Simulation summary

Sn on Zn's site near the interface of amorphous Al2O3 on amorphous InGaZn4O7, 1.4 Å into the amorphous InGaZn4O7 from interface 2, at a site bonded to 4 O | HISS (remark: one site in one model; a metastable level in HSE06; the glass itself may hold the carrier; includes a wider rearrangement of the stack; not converged with the cell's size; the same calculation in HSE06 missed its lab check) | transition level above valence band of amorphous InGaZn4O7 (+2/+1) 3.40 eV
O_i near the a-HfO2/a-InGaZn4O7 interface, 1.0 Å from interface 2 in a-InGaZn4O7, bonded to 2 O for q = +2 and to 2 Hf + 1 Zn for q = -2 | TASK (remark: one site in one model; a metastable level in HSE06; the glass itself may hold the carrier; includes a wider rearrangement of the stack; not converged with the cell's size; its depth differs with its charge; the same calculation in HSE06 missed its lab check) | transition level above valence band of amorphous InGaZn4O7 (-1/-2) 0.81 eV